{"compound": "Li2USeS2", "space_group": "C2/m", "method": "r2SCAN", "sizes of spin moments (with spin-orbit coupling, U) [μB]": 1.79, "net spin moment (with spin-orbit coupling) [μB per formula unit]": 1.88}
{"compound": "Ni6IrCu2", "space_group": "C2/m", "method": "r2SCAN", "sizes of spin moments (with spin-orbit coupling, Ir) [μB]": 0.33, "net spin moment (with spin-orbit coupling) [μB per formula unit]": 3.85}
{"compound": "FeRhPt2", "space_group": "I4/mmm", "method": "r2SCAN", "sizes of spin moments (with spin-orbit coupling, Fe) [μB]": 3.43, "sizes of spin moments (with spin-orbit coupling, Rh) [μB]": 0.92, "sizes of spin moments (with spin-orbit coupling, Pt) [μB]": 0.42, "net spin moment (with spin-orbit coupling) [μB per formula unit]": 4.98}
{"compound": "TlUCl5", "space_group": "C2/c", "method": "r2SCAN+U", "sizes of spin moments (with spin-orbit coupling, U) [μB]": 1.73}
{"compound": "Li3CmAs2", "space_group": "P-3m1", "method": "r2SCAN", "sizes of spin moments (with spin-orbit coupling, Cm) [μB]": 6.66, "net spin moment (with spin-orbit coupling) [μB per formula unit]": 6.84}
{"compound": "Ta2WTe4Se2", "space_group": "P3m1", "method": "r2SCAN+rVV10", "sizes of spin moments (with spin-orbit coupling, Ta) [μB]": 0.24}
{"compound": "SrPt2O4", "space_group": "P-1", "method": "r2SCAN", "sizes of spin moments (with spin-orbit coupling, Pt) [μB]": 0.02}
{"compound": "Sr2MnNpO6", "space_group": "P21/c", "method": "r2SCAN+U", "sizes of spin moments (with spin-orbit coupling, Mn) [μB]": 4.10, "sizes of spin moments (with spin-orbit coupling, Np) [μB]": 1.20, "net spin moment (with spin-orbit coupling) [μB per formula unit]": 5.93}
{"compound": "Hg2Ru2O7", "space_group": "Fd-3m", "method": "r2SCAN", "sizes of spin moments (with spin-orbit coupling, Ru) [μB]": 1.29}
{"compound": "MnRhPt14", "space_group": "Amm2", "method": "r2SCAN", "sizes of spin moments (with spin-orbit coupling, Mn) [μB]": 4.09, "sizes of spin moments (with spin-orbit coupling, Rh) [μB]": 0.50}
{"compound": "EuU4N5", "space_group": "R-3m", "method": "r2SCAN", "sizes of spin moments (with spin-orbit coupling, Eu) [μB]": 6.55, "sizes of spin moments (with spin-orbit coupling, U) [μB]": 1.36}
{"compound": "FeRhIrZn", "space_group": "F-43m", "method": "r2SCAN", "sizes of spin moments (with spin-orbit coupling, Fe) [μB]": 3.36, "sizes of spin moments (with spin-orbit coupling, Rh) [μB]": 0.57, "sizes of spin moments (with spin-orbit coupling, Ir) [μB]": 0.49, "net spin moment (with spin-orbit coupling) [μB per formula unit]": 4.27}
{"compound": "K4Ac3NpTe8", "space_group": "R-3m", "method": "r2SCAN+rVV10", "sizes of spin moments (with spin-orbit coupling, Np) [μB]": 3.75, "net spin moment (with spin-orbit coupling) [μB per formula unit]": 3.88}
{"compound": "Fr2KPbF6", "space_group": "Fm-3m", "method": "r2SCAN", "sizes of spin moments (with spin-orbit coupling, Pb) [μB]": 0.17}
{"compound": "Ac2MnNpO8", "space_group": "P-1", "method": "r2SCAN", "sizes of spin moments (with spin-orbit coupling, Mn) [μB]": 3.09}
{"compound": "RhSn4S8", "space_group": "R-3m", "method": "r2SCAN", "sizes of spin moments (with spin-orbit coupling, Rh) [μB]": 0.00, "net spin moment (with spin-orbit coupling) [μB per formula unit]": 0.00}
{"compound": "Hf2Zr4Ti", "space_group": "C2/m", "method": "r2SCAN", "sizes of spin moments (with spin-orbit coupling, Ti) [μB]": 0.81}
{"compound": "FeU3(PO4)6", "space_group": "R3", "method": "r2SCAN+U", "sizes of spin moments (with spin-orbit coupling, Fe) [μB]": 4.12, "sizes of spin moments (with spin-orbit coupling, U) [μB]": 0.82, "net spin moment (with spin-orbit coupling) [μB per formula unit]": 7.79}
{"compound": "Sr2CoSbO6", "space_group": "P21/c", "method": "r2SCAN+U", "sizes of spin moments (with spin-orbit coupling, Co) [μB]": 2.98}
{"compound": "FeVTe3", "space_group": "P21/m", "method": "r2SCAN+rVV10", "sizes of spin moments (with spin-orbit coupling, Fe) [μB]": 3.04, "sizes of spin moments (with spin-orbit coupling, V) [μB]": 1.59}
{"compound": "K3PuO4(OH)2·2H2O", "space_group": "P21/c", "method": "r2SCAN+U", "sizes of spin moments (with spin-orbit coupling, Pu) [μB]": 0.91, "net spin moment (with spin-orbit coupling) [μB per formula unit]": 0.95}
{"compound": "HgTcF6", "space_group": "C2/m", "method": "r2SCAN+rVV10", "sizes of spin moments (with spin-orbit coupling, Tc) [μB]": 1.70}
{"compound": "Hf2FeGe", "space_group": "P21/m", "method": "r2SCAN", "sizes of spin moments (with spin-orbit coupling, Fe) [μB]": 2.05}
{"compound": "Cu2PdSnS4", "space_group": "I-42m", "method": "r2SCAN", "sizes of spin moments (with spin-orbit coupling, Pd) [μB]": 0.20, "net spin moment (with spin-orbit coupling) [μB per formula unit]": 0.57}